First-principles data

1. Cd2HgSSe2 [P3m1]: Stillinger-Weber (force field) bulk modulus B 56 GPa
2. TiTaMoRh intermetallic [F-43m]: hybrid DFT (HSE06) calculated band gap E_g 0.00 eV
3. CdSnAsP [I2_12_12_1]: rev-vdW-DF2 electronic DOS in a window of about ±0.4 eV centered on the Fermi energy 0.116 states/eV per atom
4. Cu5Al intermetallic [P-62m], (10-10) surface, 7.6 Å thin film: hybrid DFT (HSE06) electronic DOS in a window of about ±0.2 eV centered on the Fermi energy 0.248 states/eV per atom
5. Ti2Pt2S3Se5 [Pm]: optB86b-vdW electronic DOS in a window of about ±0.4 eV centered on the Fermi energy 0.278 states/eV per atom
6. Ag2SiTe3 [P2_1/c], (010) surface, 10.9 Å thin film: EV93 ionization energy 4.61 eV
7. Sr2Au3Ga4Sb (strontium gold gallium antimonide) [C222]: r2SCAN+SOC electronic DOS in a window of about ±0.4 eV centered on the Fermi energy 0.361 states/eV per atom
8. CuBiO3 (copper bismuth oxide), (001) surface slab, film thickness ~13 Å, plane indexed on the ordered lattice, As replacing the outermost Bi atoms: hybrid DFT (HSE06) ionization energy 7.10 eV
9. 2H-NbS2, Ce(Nb) defect, 25% Ce-doped: DFT (PBEsol) electronic DOS in a window of about ±0.4 eV centered on the Fermi energy 0.678 states/eV per atom
10. La2SeF2Cl2 [R-3m], two-dimensional structure, 1 ML: HSE06+D3 ionization energy 7.35 eV
11. La3Zn8GaIn3 intermetallic [P1], well-separated dopants: MACE-MPA-0 (machine-learned potential) binding energy E_b of the defect pair (negative for attraction) 0.020 eV
12. zinc-blende TiC [F-43m], neutral Ti vacancy, 54-atom cell: DFT (PBEsol) (remark: doubtful) total spin moment per cell 2.001 μ_B